Calculations on PdAuSn8 (space group C222) (under an applied pressure of 4 GPa) with PET-MAD-S 1.6 (machine-learned potential) yield a volume of 23.3 A^3/atom. Calculations on AgCuSn (space group I4/mmm) with r2SCAN meta-GGA yield a volume of 18.4 A^3/atom. With GGA-PBEsol, we obtain for NaLaW2Se8 (space group I-4) a volume of 27.3 A^3/atom. Calculations on Ni3Sn2Sb2 (space group Cm) (-2% biaxial strain in the (001) plane) with SevenNet-0 (machine-learned potential) yield a volume of 18.4 A^3/atom. With rigid-ion Morse (force field), we obtain for Sr2ZrTiO6 (space group P4/mmm) (at 4 GPa) a volume of 13.0 A^3/atom. Calculations on NaLiSn4As4 (space group P2/m) (ε_biax = -0.8% in the (001) plane) with r2SCAN meta-GGA yield a volume of 24.7 A^3/atom. Calculations on Cd4Zn2Se3Te3 (space group Cm) (uniaxial [010] strain of -2.4%) with Stillinger-Weber (force field) yield a volume of 28.6 A^3/atom. With GGA-PBEsol, we obtain for NaSnS2 (space group Imma) a volume of 21.4 A^3/atom. Calculations on SnCdZn2O4 (space group P3m1) with GGA-PBE yield a volume of 15.1 A^3/atom. With PET-OMat-S (machine-learned potential), we obtain for BaNiSTe (space group Pmm2) a volume of 26.2 A^3/atom. Calculations on CsInOS (space group Pmm2) with MACE-MPA-0 (machine-learned potential) yield a volume of 28.2 A^3/atom. With GGA-PBEsol, we obtain for Co3Fe (space group R-3m) a volume of 10.6 A^3/atom.